cubic Sc2O3 in Ia-3, cubic, tantalum-for-scandium substitution, on the 24d site with 6 O neighbours at a mean 2.12 Å | r2SCAN with HSE06 band edges (remark: spin-orbit coupling matters here, and is left out; less sure for a partly filled d or f shell; the host's gap may be too narrow) | transition level above valence band (0/-1) 4.98 eV | transition level below conduction band (0/-1) 0.72 eV